First-principles data

Co4CuAl3 intermetallic (space group P4mm, no. 99) by MS1 → net magnetic moment μ 0.68 μB per atom
Si2Ge (space group P63/mmc, no. 194) by r2SCAN → cell volume per atom 16.1 Å³/atom